HSE predicts that intermetallic TiCoAl (I4mm) has a C13 of 122.1 GPa, a C33 of 216.3 GPa, a C44 of 94.20 GPa, a VRH Poisson's ratio of 0.273, a longitudinal wave velocity of the polycrystalline aggregate of 7.043 km s⁻¹ and a speed of sound (shear waves, polycrystal) of 3.938 km s⁻¹.